Simulation summary

RPBE on r2SCAN geometries gives Na interstitial in a-Cu$_{50}$Zr$_{50}$ (optimized from starting points in the largest free-volume pockets, avg. over sites) (remark: not checked against measurements; a learned potential made the glass) a solution energy (against bulk Na) of 1.88 eV and a solution energy at the easiest hop's saddle (against bulk Na) of 2.88 eV.
hybrid DFT (HSE06) predicts that the S$_\text{O}$–Zr$_\text{Si}$ complex in α-quartz SiO$_{2}$ (most stable geometry for each charge state) (remark: the supercell may bias an open shell's anisotropy; not checked against measurements) has a lowest principal value of the elastic dipole (positive if it expands the crystal) (charge +1, Fermi level at the valence band top) of -2.4 eV, a middle principal value of the elastic dipole (positive if it expands the crystal) (charge +1, Fermi level at the valence band top) of 3.5 eV and a highest principal value of the elastic dipole (positive if it expands the crystal) (charge +1, Fermi level at the valence band top) of 13.0 eV.
LAK on r2SCAN geometries predicts that a Ga atom (bonded to 4 O; 3.30 Å from the defect) at interstitial H (charge +1; as a hydroxyl; nearest metals Zn at 2.5 Å, Zn at 2.6 Å, In at 2.8 Å, In at 2.8 Å and In at 3.2 Å) in amorphous In-Ga-Zn oxide (In:Ga:Zn = 2:1:2) (remark: such values missed their lab check; a learned potential made the glass; includes a lasting rearrangement of the glass) has a quadrupole coupling C_Q of ⁷¹Ga of 17.8 MHz.
r2SCAN+rVV10 gives one S atom on free-standing monolayer 1H-WS2 with one S vacancy in the upper face (site reached on approach from above) a height above the sheet's mid-plane of 1.56 Å, a magnetic moment in the PAW sphere of S of 0.00 μB, a shortest distance from the guest S to the sheet's W of 2.41 Å, a largest displacement of an atom of the sheet of 0.14 Å and a net spin moment of 0.00 μB.
DFT (r2SCAN) gives the N$_\text{O}$–H$_\text{i}$ complex in α-quartz GeO$_{2}$ (charge 0, C1 symmetry, atom: the defect's H, with 1 N as neighbours) a distance H···O (to the nearest acceptor that the N-H faces) of 2.24 Å, a distance N···O (to the nearest acceptor that the N-H faces) of 3.26 Å and an angle N-H···O (to the nearest acceptor that the N-H faces) of 171 degrees.
r2SCAN+rVV10 gives a Cl atom (bonded to 3 Pd of the surface) of reacted ClF3 (split into Cl (on Pd) and 3 × F (on Pd)) on clean Pd(111) (coverage = 0.95/nm2) (remark: other products may be lower) a shortest bond length Cl-Pd (to the surface) of 2.40 Å, a longest bond length Cl-Pd (to the surface) of 2.43 Å and a height above the adsorbate-free surface's top heavy atom of 1.8 Å.
DFT (r2SCAN) predicts that an O atom (bonded to 1 Ga and 2 Zn; 3.00 Å from the defect) at interstitial H (charge +1; as a hydroxyl; nearest metals Zn at 2.2 Å, Zn at 2.5 Å, Ga at 2.7 Å, Zn at 2.7 Å and Ga at 2.8 Å) in amorphous gallium zinc oxide with an atomic Ga:Zn ratio of 1:1 (remark: not checked against measurements; a learned potential made the glass; includes a lasting rearrangement of the glass; without the cell's charged background, about 0.2 eV higher per unit of positive charge; with the core hole its sign may differ) has an initial-state O 1s binding-energy shift (relative to its element's mean in the defect-free film) of -0.20 eV and an initial-state O 1s binding-energy shift (relative to the same atom without the defect) of 0.04 eV.
r2SCAN molecular dynamics gives the recoil ejection of O from the surface of initially bare cubic TaN(100), then modified (added O: 2.6 per nm²) (kick along the outward normal to the O atom, which has 1 O-Ta bond to the surface and is outermost, 0.77 nm² cell at 0 K, one trajectory after a recoil of 9.244 eV) a rise of the O (at 5.46 fs) of 0.53 Å, a rise of the O (at 12.84 fs) of 1.06 Å, a rise of the O (at 23.18 fs) of 1.58 Å, a rise of the O (at 34.46 fs) of 2.02 Å and a rise of the O (at 50.81 fs) of 2.54 Å.
HSE06 on r2SCAN geometries predicts that a Ga atom (bonded to 4 O; 3.68 Å from the defect) at an O vacancy with one H 3.4 Å away (charge +1; as H on metal; the missing O was bonded to 1 In and 3 Ga; the metals nearest to the vacant site are Ga at 1.8 Å, Ga at 2.0 Å, Ga at 2.2 Å, In at 2.7 Å and Ga at 3.3 Å) in amorphous indium gallium oxide with an atomic In:Ga ratio of 1:2 (remark: such values missed their lab check; a learned potential made the glass) has a quadrupole coupling C_Q of ⁷¹Ga of -17.5 MHz.
r2SCAN+rVV10 gives the band of the Zr-O stretch of O bonded to Hf and Zr (mixed with the antisymmetric Zr-O stretch of O bonded to Hf and three Zr; one mode per cell) at the reacting site before the step O-HfCl3* + H2O → O-HfCl2(OH)* + HCl (earlier: HfCl4 binds at O-H and loses Cl as HCl) on hydroxyl-covered monoclinic ZrO$_{2}$($\bar{1}$11) with 4.5 bridged OH groups per nm² (simulation cell of 1.3 nm²) a mean length of the stretching bonds of 2.011 Å and a Cartesian force constant between the bond's two atoms (along the bond) of 10.9 eV/Å².
DD-PBE0 on HSE06 geometries predicts that O on P's site next to Si on Ga's site in zinc-blende GaP in F-43m (charge -1, spin 1/2, about C1 symmetry, nucleus: Ga with 4 P at 2.37 to 2.39 Å, 4.25 Å from the atom with the most spin) (remark: this charge is never the stable one) has a net spin on the atom (in its Voronoi cell) of 0.029 electrons.
LAK on r2SCAN geometries gives an O atom (bonded to 2 In and 1 Ga; 2.59 Å from the defect) at an O vacancy holding one H (charge -1; as H on metal; the missing O was bonded to 2 In and 2 Ga; nearest metals Ga at 1.9 Å, In at 2.1 Å, In at 2.2 Å, Ga at 2.3 Å and Ga at 3.6 Å) in amorphous indium gallium oxide with an atomic In:Ga ratio of 1:1 (remark: such values missed their lab check; a learned potential made the glass; metals trap two of the electrons, and in HSE06 such forms are almost never as stable as charge +1) a quadrupole coupling C_Q of ¹⁷O of 5.13 MHz.
HSE06-D3(BJ)//r2SCAN+rVV10 with a ωB97M-V cluster correction predicts that the etch step (*Ge)(*GeH)2Ge(NH2) + HCl(g) → (*Ge)(*GeH)GeCl(NH2) + *GeH2 (HCl breaking the Ge-Ge chain bond) on Ge(110), with one H on each top Ge atom (1.36 nm² cell) (remark: not checked against measurements; a proton is already shared or passed in the adsorbed state) has an adsorption energy before reaction (negative if bound) of -0.56 eV.
DFT (r2SCAN) gives a free-standing 1.83 nm thick (100) film of TaP in I4$_{1}$md, No. 109 (11-layer slab) (remark: not checked against measurements; magnetic here, unlike the bulk, perhaps spuriously) an excess energy over the bulk crystal (0 K) of 0.313 eV/atom and an excess energy per nominal surface area (0 K) of 2.91 J/m².
DD-r2SCAN gives Si on N's site next to interstitial H in beta-Si3N4 in P63/m (on the N site with 3 Si neighbours at a mean 1.74 Å, net spin 1 μB at charge -1 and 0 μB at charge -2, in a metastable form at charge -2) (remark: one charge is never the lowest (negative U); the pair isn't bound at some charges; such values missed their lab check) a vertical emission energy if radiative (electron capture at charge -1) of 0.70 eV, a vertical photoionization energy (electron release from charge -2) of 2.87 eV, a vertical emission energy if radiative (hole capture at charge -2) of 4.08 eV and a vertical photoionization energy (hole release from charge -1) of 6.25 eV.
DFT (r2SCAN) predicts that an O atom (bonded to 3 In and 1 Zn; 2.82 Å from the defect) at an O vacancy (charge +2; the missing O was bonded to 1 In, 2 Ga and 1 Zn; nearest metals Zn at 2.2 Å, Ga at 2.3 Å, Ga at 2.4 Å, In at 2.5 Å and Zn at 3.4 Å) in amorphous multicomponent oxide with In, Ga and Zn cations in a mole ratio of 3:1:2 (remark: not checked against measurements; a learned potential made the glass; without the cell's charged background, about 0.2 eV higher per unit of positive charge; with the core hole its sign may differ) has an initial-state O 1s binding-energy shift (relative to its element's mean in the defect-free film) of 0.40 eV and an initial-state O 1s binding-energy shift (relative to the same atom without the defect) of 0.18 eV.